Calculated properties

| Formula | Symmetry | Case | Functional | Mean density of states in a window of roughly ±0.4 eV centred on E_F [states/eV per atom] |
|---|---|---|---|---|
| HfOsAs | P31m | point defect V_Os^{×}, supercell of 27 atoms | GGA-PBEsol | 0.426 |